DFT results

| compound | case | theory | remark | result |
|---|---|---|---|---|
| a shorted capacitor of wurtzite Zn0.67Mg0.33O (0001) between Ni-ended NiAl(001) electrodes | 8 cation planes thick, ordered alloy with zigzag chains of the rarer cation, CsCl-type NiAl strained to fit the film, abrupt single-domain model | RPBE on r2SCAN+rVV10 geometries | the same calculation in HSE06 missed its lab check; a band edge is near the Fermi level in r2SCAN+rVV10, so carriers may spill into the film | E$_C$ − E$_F$ at the interface that the polarisation points away from -0.10 eV; φ$_{Bn}$ at the interface where P points from the film into the electrode 0.32 eV; hole injection barrier at the electrode from which the polarization points away 1.93 eV; Φ$_p$ (P pointing toward the interface) 1.51 eV |
| short-circuited SrMoO$_3$(001)/wurtzite GaN(0001)/SrMoO$_3$(001) capacitor with MoO$_2$-terminated electrodes | 8 cation planes thick, cubic perovskite SrMoO3 strained to fit the film, abrupt single-domain model | LDA on r2SCAN+rVV10 geometries | the same calculation in HSE06 missed its lab check; a band edge is near the Fermi level in r2SCAN+rVV10, so carriers may spill into the film; in GaN, electron barriers came out too high and hole barriers too low | E$_C$ − E$_F$ at the interface that the polarisation points away from 1.25 eV; φ$_{Bn}$ at the interface where P points from the film into the electrode 0.16 eV; hole injection barrier at the electrode from which the polarization points away 0.74 eV; Φ$_p$ (P pointing toward the interface) 1.83 eV |
| shorted FeCAP made of (001)-oriented Pca21 ZrO$_2$ and Mo(110) electrodes | 8 cation planes thick, bcc Mo strained to fit the film, abrupt single-domain model, polarization counted from cubic fluorite, with 1/2 O added for each outermost cation at its top interface, polarized away from the top interface | r2SCAN+rVV10 | the same calculation in HSE06 missed its lab check | E$_C$ − E$_F$ at the interface that the polarisation points away from 1.27 eV; φ$_{Bn}$ at the interface where P points from the film into the electrode 1.46 eV; hole injection barrier at the electrode from which the polarization points away 3.13 eV; Φ$_p$ (P pointing toward the interface) 2.94 eV |
| (001)-oriented LaNiO$_3$/P4mm-PbZr$_{0.5}$Ti$_{0.5}$O$_3$/LaNiO$_3$ heterostructure with LaO-terminated electrodes under short-circuit boundary conditions | 17 cation planes thick, ending in (Zr,Ti)O2, ordered alloy, cubic perovskite LaNiO3 strained to fit the film, abrupt single-domain model | PBEsol with a finer k-mesh on r2SCAN+rVV10 geometries | the same calculation in HSE06 missed its lab check; the electrode is strained by up to 5.1%; sensitive to spin; carriers spilled into the film in r2SCAN+rVV10, so barriers and fields reflect a pinned band edge, not the interface | E$_C$ − E$_F$ at the interface that the polarisation points away from 1.57 eV; φ$_{Bn}$ at the interface where P points from the film into the electrode -0.07 eV; hole injection barrier at the electrode from which the polarization points away 0.85 eV; Φ$_p$ (P pointing toward the interface) 2.50 eV |
| short-circuited Pt/o-Hf$_{0.5}$Zr$_{0.5}$O$_2$/Pt heterostructure (polar Pca2_1 phase, all layers (111)-oriented) | 6 cation planes thick, ordered alloy, fcc Pt strained to fit the film, abrupt single-domain model, polarization counted from cubic fluorite, with 1 O removed for each outermost cation at its top interface, polarized toward the top interface | r2SCAN+rVV10 | the same calculation in HSE06 missed its lab check; an electrode reconstructed; the film became polar in the plane at an interface | E$_C$ − E$_F$ at the interface that the polarisation points away from 2.18 eV; φ$_{Bn}$ at the interface where P points from the film into the electrode 1.20 eV; hole injection barrier at the electrode from which the polarization points away 2.37 eV; Φ$_p$ (P pointing toward the interface) 3.35 eV |
| a shorted capacitor of polar (Pca21) ZrO2 (001) between Pd(111) electrodes | 8 cation planes thick, fcc Pd strained to fit the film, abrupt single-domain model, polarization counted from cubic fluorite | LDA on r2SCAN+rVV10 geometries | the same calculation in HSE06 missed its lab check; the electrode is strained by up to 5.9% | E$_C$ − E$_F$ at the interface that the polarisation points away from 1.84 eV; φ$_{Bn}$ at the interface where P points from the film into the electrode 2.48 eV; hole injection barrier at the electrode from which the polarization points away 1.95 eV; Φ$_p$ (P pointing toward the interface) 1.31 eV |
| capacitor at V = 0 (film: wurtzite Zn$_{0.67}$Mg$_{0.33}$O (0001), both electrodes: RhAl (001) with Rh termination) | 8 cation planes thick, ordered alloy with zigzag chains of the rarer cation, CsCl-type RhAl strained to fit the film, abrupt single-domain model | HSE06 band edges on the r2SCAN+rVV10 line-up | this method missed its lab check; the electrode is strained by up to 5.8% | E$_C$ − E$_F$ at the interface that the polarisation points away from 0.70 eV; φ$_{Bn}$ at the interface where P points from the film into the electrode 0.92 eV; hole injection barrier at the electrode from which the polarization points away 2.76 eV; Φ$_p$ (P pointing toward the interface) 2.53 eV |
| shorted MFM capacitor with a Pca21 Hf$_{0.5}$Zr$_{0.5}$O$_2$(001) ferroelectric layer and SrVO$_3$(001) electrodes (SrO termination) | 8 cation planes thick, ordered alloy, cubic perovskite SrVO3 strained to fit the film, abrupt single-domain model, polarization counted from cubic fluorite | PBEsol with a finer k-mesh on r2SCAN+rVV10 geometries | the same calculation in HSE06 missed its lab check; the electrode is strained by up to 6.8%; sensitive to spin | E$_C$ − E$_F$ at the interface that the polarisation points away from 1.31 eV; φ$_{Bn}$ at the interface where P points from the film into the electrode 2.06 eV; Φ$_p$ (P pointing toward the interface) 1.98 eV |